crystal & space group & case & method & ΔE$_{f}$ [eV] \\
\hline
NiAl$_{7}$ & P$\bar{1}$, #2 & neutral Al monovacancy (next to 11 Al and 1 Ni), 32-atom host supercell, Ni-rich regime & PBEsol & 0.47 \\
HfZnO$_{3}$ & R32, #155 & neutral F interstitial, 40-atom supercell, referenced to the pure elements & PBEsol & -0.17 \\